First-principles data

At the HISS + transition-state theory with a kT/h prefactor level, missing O atom near the interface of a Si4O5N2 film on Si(001) (1.9 Å into the amorphous Si4O5N2 from interface 1, total charge +1, reaction: Si-H-Si → Si-Si + H on a nearby anion) (remark: one path at one site in one model; not checked against measurements) shows a log10 of the zero-point-corrected forward rate per second (at 125 °C) of -12.9, a log10 of the zero-point-corrected forward rate per second (at 400 °C) of -2.1, a log10 of the zero-point-corrected reverse rate per second (at 125 °C) of -18.2 and a log10 of the zero-point-corrected reverse rate per second (at 400 °C) of -5.3.